With DFT-PBEsol, we obtain for BiLa6O6Sb (space group #8) an energy of formation of -2.87 eV per atom.